## Cd3HgZn4Se8 (cadmium mercury zinc selenide) (space group R3m), at 6 GPa
Stillinger-Weber (force field) results
volume per atom: 23 Å3/atom

## YCrFeCoC (space group Pmmm), -3% biaxial strain in the (001) plane
PBEsol results
density of states within about 0.2 eV of the Fermi energy: 0.829 states/eV per atom
spin polarisation near the Fermi level: -20.30 %
maximum spin magnetic moment on a single atom: 1.114 μB
ΔE vs. the undeformed cell: 26.81 meV per atom
mean in-plane normal stress in the tension-positive convention: -13.10 GPa

## In4P3As (space group R3m)
DD-RSH-CAM results
calculated bandgap: 1.0 eV

## La-Pd-Pb compound LaPdPb2 (space group Cmcm), on the lattice of LaPdSn2
r2SCAN results
density of states within about 0.2 eV of the Fermi energy: 0.421 states/eV per atom

## Ge2TeSe6 (space group C2/m), +1.6% biaxial strain in the (010) plane, other dimensions held
r2SCAN+rVV10 results
calculated bandgap: 0.0 eV

## Nb-Al-Ga compound Nb6AlGa (space group Pm-3)
PET-MAD-S 1.6 (machine-learned potential) results
volume per atom: 17 Å3/atom

## hexagonal ZnTe (space group P63mc), -2.4% biaxial strain in the (10-10) plane
PBEsol results
direction-averaged hole mass m_h (harmonic mean): 0.238 m_e
ΔE vs. the undeformed cell: 10.21 meV per atom
mean in-plane normal stress in the tension-positive convention: -2.390 GPa
lab value: unstrained ZnTe (F-43m): hole mass = 0.6 m_e (300 K)

## Pt4Pd5 (space group I4/mmm)
r2SCAN results
density of states within about 0.2 eV of the Fermi energy: 1.351 states/eV per atom

## HfS (space group I41md)
HLE17 results
calculated bandgap: 0.2 eV

## PbHg2Zn3Se6 (lead mercury zinc selenide) (space group Pmm2)
PBEsol results
strong optical absorption onset E_onset at 10 μm⁻¹: 1.680 eV
reflectance at 589 nm: 33.59 %
index of refraction at 589 nm: 3.415
imaginary refractive index (589 nm): 1.038
index of refraction at 193 nm: 1.811
imaginary refractive index (193 nm): 1.838

## SnPb9Si2 (tin lead silicide) (space group P-4m2)
r2SCAN results
density of states within about 0.4 eV of the Fermi energy: 0.234 states/eV per atom

## Ge2TeS3 (space group C2), +1% uniaxial strain along [010]
TASK results
conduction-band effective mass: 1.12 m_e

## KPdF6 (space group R-3m), -3.6% uniaxial strain along [1-100]
r2SCAN results
volume per atom: 14 Å3/atom

## HfNbS4 (hafnium niobium sulfide) (space group P2/m)
rVV10 results
density of states within about 0.2 eV of the Fermi energy: 0.442 states/eV per atom

## Fe2TlTe3 (iron thallium telluride) (space group Cmcm), spins parallel
PBEsol results
volume per atom: 25 Å3/atom

## GeC (space group P3m1), at 5 GPa
HSE06@PBE results
calculated bandgap: 2.7 eV